Computed values

the Bethe-Salpeter equation (on r2SCAN's bands, from G0W0's gap) gives BaCaAs<sub>2</sub>O<sub>7</sub> (space group P-1) (gap: G0W0) a theoretical photon energy of the first bright exciton (counted from G0W0's gap) of 6.34 eV.
r2SCAN+rVV10 predicts that TeSe<sub>2</sub> (space group P-3m1) has an energy of formation of 0.00 eV/atom.
r2SCAN predicts that Tl<sub>2</sub>Ti<sub>2</sub>O<sub>5</sub> (space group C2/m) has a hole mass in the heaviest direction of 4.78 mₑ, a holes' distance to the next band at their edge of 0.17 eV, an electrons' least distance to the next band, among the states near their edge of 0.78 eV and a holes' least distance to the next band, among the states near their edge of 0.00 eV.
an independent-particle absorption spectrum (r2SCAN, shifted to HSE06's gap) gives α-molybdenum ditelluride (remark: by direct transitions alone, 0.42 eV above the indirect gap) a photon energy at which absorption reaches 1 per μm of 1.49 eV.